Calculated properties

(2×2)-O/Ru(0001) (0.25 ML, hcp hollow), surface Ru atom (bonded to 9 Ru, and to 2 O of the adsorbate; 1.3 Å below the adsorbate-free surface's top heavy atom) beside intact adsorbed RuO4, adsorbed at an areal density of 0.99/nm²; r2SCAN+rVV10 (remark: partly dissociated, with a bond stretched by over 18%; at best metastable, as a reacted form is lower); shortest bond length Ru-Ru: 2.54 Å; longest bond length Ru-Ru: 2.74 Å; bond length Ru-O (to the adsorbate): 2.15 Å